- CaRu2P2 (space group I4/mmm): PBEsol calculated E_g 0.0 eV
- half-Heusler YNiBi, -1.5% equibiaxial strain in (001): PET-OMAD-S (machine-learned potential) strain-induced change in total energy 6.378 meV per atom, average in-plane normal stress (+ tensile, − compressive) -3.226 GPa
- HfReS2Se2 (space group P-6m2), +2.4% equibiaxial strain in (0001): rev-vdW-DF2 a 3.525 Å, lattice parameter c 12.27 Å, theoretical density 7.381 g/cc, mean NN distance 2.563 Å, shortest Se nearest-neighbour distance 2.661 Å, longest Se bond length in the first coordination shell 2.661 Å
- CoPt2Si6 (space group P-3m1): PBE V/N 15 Å3/atom
- Ge (germanium) (space group P43212), +1.2% [110] uniaxial strain: GFN1-xTB (tight binding) calculated minimum direct band gap 0.520 eV
- GeTiO3 (space group Pm-3m): PBEsol bulk modulus 198 GPa
- In3GaP4 (space group Amm2), [100], [010] shear strain component = +3.38%: MACE-MPA-0 (machine-learned potential) strain-induced change in total energy 1.804 meV per atom, tangential stress 0.685 GPa
- NbSSe (space group R3m): optB88-vdW V/N 22 Å3/atom
- Sc2InGa2N5 (space group Immm): r²SCAN V/N 11 Å3/atom
- In2GaAlO6 (space group R3): PBEsol V/N 11 Å3/atom
- K2ClBr (space group R-3m), +0.75% equibiaxial strain in (0001): PET-OMat-S (machine-learned potential) (remark: without LO-TO splitting) top zone-centre optical mode 137 cm⁻¹
- HfNiSi4 (space group R-3m): MACE-MPA-0 (machine-learned potential) elastic constant C44 77.27 GPa
- TaMo3S5Te3 (space group Pm), +1.6% uniaxial strain along [100]: MS2 N(E) within ~0.4 eV of E_F 0.295 states/eV per atom
- LiMnSeTe (space group Cm), -1.5% [100] uniaxial strain: PBEsol V/N 24 Å3/atom
- Li2MnCr3O8 (space group P63mc), on the lattice of Li2MnV3O8: PBE mean NN distance 1.934 Å, ⟨d⟩ from the Cr site to its 6 NNs 1.974 Å
- SnPb2SiGe4 (space group Amm2), -1.5% equibiaxial strain in (010): r²SCAN strain-induced change in total energy 4.579 meV per atom, average in-plane normal stress (+ tensile, − compressive) -1.705 GPa